| crystal | space group | case | method | remark | result |
|---|---|---|---|---|---|
| Zr5Mg4 | #139 | (100) slab, 14.1 Å thick film | PBEsol | - | WF 3.39 eV |
| MgH4O2I2 | C2/m | Se substituting for I, 1 in 6 | DD-r2SCANH | - | calculated highest occupied to lowest unoccupied eigenvalue gap 3.561 eV; net spin magnetic moment per cell 1 Bohr magnetons; maximum atom-resolved spin moment 0.541 Bohr magnetons |
| GaIrCa2O6 | #12 | - | r2SCAN | - | magnetic moment per atom 0.20 Bohr magnetons per atom |
| AgBrCl | - | 2D form | LDA | - | DOS within ~0.4 eV of EF 0.790 states/eV per atom |
| PtMnBaO6 | #149 | Pt_Mn[0] center, supercell of 54 atoms | HISS | - | calculated largest gap near EF 1.064 eV; calculated highest occupied to lowest unoccupied eigenvalue gap 1.064 eV; net spin magnetic moment per cell 3 Bohr magnetons; maximum atom-resolved spin moment 2.735 Bohr magnetons |
| InMn7Ti | #44 | - | r2SCAN | doubtful: it includes the strain energy of another functional's geometry | ΔHf 0.21 eV per atom |
| Co5V | #65 | - | r2SCAN | doubtful | DOS within ~0.2 eV of EF 0.843 states/eV per atom; spin polarisation near the Fermi level -62.75 %; maximum atom-resolved spin moment 1.710 Bohr magnetons |
| Li2FrP | #59 | - | PBEsol | - | Voigt–Reuss–Hill shear modulus 12.70 GPa; E_Hill 31.90 GPa; maximum zone-centre vibrational frequency of the computational cell 465.2 cm⁻¹; Poisson's ratio (Voigt–Reuss–Hill average) 0.256; longitudinal sound velocity vl (polycrystalline) 2.939 km/s; transverse sound velocity vt of the polycrystalline aggregate 1.683 km/s |
| TiLaO3 | #167 | N_O center, 1 out of 18 | HSE06 | - | DOS within ~0.4 eV of EF 0.323 states/eV per atom |
| HfSc2S4 | #65 | - | r2SCAN | - | DOS within ~0.4 eV of EF 0.421 states/eV per atom |
| NiAg2Sr2O2Se2 | #139 | - | PBEsol+SOC | - | DOS within ~0.2 eV of EF 0.614 states/eV per atom; maximum atom-resolved spin moment 0.680 Bohr magnetons; largest absolute orbital contribution to an atom's magnetic moment 0.120 Bohr magnetons |
| Ag4SbSe4 | #12 | (110) slab, 14.7 Å thick film | r2SCAN | doubtful: it includes the strain energy of another functional's geometry | surface energy per unit area 0.21 J/m^2 |
| Mo3WC2 | #3 | V_Mo[0] center (site 1 of 3), 24-atom supercell, referenced to the pure elements | r2SCAN | - | ΔEf 2.35 eV |
| Au2Ga5 | C2/c | (001) surface, 12.3 Å film | HSE06 | - | WF 4.32 eV |
| B6P5N | P-62m | - | LDA | doubtful: it includes the strain energy of another functional's geometry | ΔE_mix vs. P63/mmc BN and P63/mmc BP 146.9 meV/atom |
| Zn4CdS3Se2 | Immm | - | MACE-MPA-0 (machine-learned potential) | - | atomic volume 18.6 A^3/atom |